DFT results

[r2SCAN meta-GGA] SrY2Se4 (space group C2/m): net magnetic moment μ = 0.0 μB per atom
[r2SCAN+rVV10] Sn2O (space group P21/c): net magnetic moment μ = 0.0 μB per atom